crystal	symmetry	functional	speed of sound (longitudinal, polycrystalline) [km s⁻¹]	transverse acoustic velocity v_T in polycrystalline form [km s⁻¹]	Debye temperature derived from elastic moduli [K]
IrNb6Ni	Pm-3	MACE-MPA-0 (machine-learned potential)	5.628	2.895	376.2
Cu2Nb6NiPt3	C2/m	PBEsol	5.257	2.659	359.0
Cd2Hg2Mg2STe5	C2	r²SCAN	3.278	1.593	166.5
GaLa3O	Pm-3m	PET-OMAD-S (machine-learned potential)	3.719	1.774	204.1
Hf3Zr5Al4	Cm	PBEsol	4.935	2.796	339.9
Ag2Ca4IrN2Rh	I4/mmm	PBEsol	4.837	2.692	336.2
ZrV2CN2	Imm2	PBEsol	8.515	4.707	728.5
ZrMoSi	Fmmm	PBEsol	6.599	3.806	498.7
LaAg3Ga	Cm	PBEsol	3.367	1.269	156.5
GaLiPdZr	F-43m	PET-OMAD-S (machine-learned potential)	4.882	2.459	329.7
Al3Gd2LaTe6	P1	r²SCAN	3.917	2.333	252.9
NbO8TaY2	C2	PBEsol	6.241	3.334	483.3